Simulation summary

An ultrathin sheet of PbSnSe2 [R3m] (3 layers) was studied in HSE06 hybrid DFT, where its theoretical band gap equals 0.00 eV.

The (1 0 0) face of Pd2Au3In2 [C2/m] (8.6 Å film) was studied in vdW-DF3-opt2, where its theoretical band gap equals 0.00 eV.

BaInP [Pnma] was studied in HSE06 hybrid DFT, where its theoretical band gap equals 0.00 eV.

Within HISS, Ca4AuAgN2 [Amm2] (remark: doubtful: the gap is so narrow that the bands may be crossed or inverted) is found to have a theoretical band gap of 0.09 eV.

ordered Ta1.5Nb1.5Pt [R32] was studied in HSE03, where its theoretical band gap equals 0.00 eV.

A (110) film of PbZrF6 (about 9 Å thick) was studied in DFT-LDA, where its theoretical band gap equals 5.15 eV.

Within HSE06 hybrid DFT, GaBi2 [I4/mmm] is found to have a theoretical band gap of 0.00 eV.

Ni6Co2CuIn6 [R-3] was studied in r2SCAN meta-GGA, where its theoretical band gap equals 0.00 eV.